| crystal | symmetry | functional | result |
|---|---|---|---|
| NaW2O2Br6 | No. 71 | r²SCAN+rVV10 | lowest principal plasma energy 0.06 eV; solar absorptance of a flat surface 74 %; plasmonic quality factor −ε1/ε2 at 633 nm 0.00; spectral reflectance at 633 nm 22 % |
| PbUO2F6 | No. 148 | DFT-r2SCAN | ρ 6.86 g/cm^3; signed distance to the hull of all other phases (positive above) 121 meV per atom; cohesive energy of the solid 4.67 eV/atom |
| half-Heusler TiIrAs | No. 216 | DFT-r2SCAN | volume per atom 17 Å3/atom |
| RbHS | P4/nmm | DFT-HSE06 | calculated band-gap energy 4.0 eV |